Computed values

We ran PBEsol on Ga:Hf₀.₅Zr₀.₅O₂ in the antipolar Pbca phase, 6.25 cation% Ga, with compensating V_O on 1.56% of O sites (in-plane lattice fixed to the polar phase's (111) plane at -2% biaxial strain, most stable orientation of this phase, one Hf₁₅Zr₁₅Ga₂O₆₃ special quasirandom structure) (remark: not checked against measurements) and found that its shortest edge of the pseudocubic cell is 4.960 Å, its middle edge of the pseudocubic cell is 5.028 Å and its longest edge of the pseudocubic cell is 5.182 Å. When one Ar atom in glassy Si₃N₄ (most stable site in a single supercell, center 2.55 Å from the nearest unperturbed host atom, shortest guest–host distance d(Ar–N) = 2.68 Å, static) is calculated with r2SCAN+rVV10 (remark: a learned potential made the glass), the harmonic wavenumber of the guest with the glass held still (highest mode) is 250 cm-1, the harmonic wavenumber of the guest with the glass held still (2nd highest mode) is 210 cm-1 and the harmonic wavenumber of the guest with the glass held still (3rd highest mode) is 130 cm-1.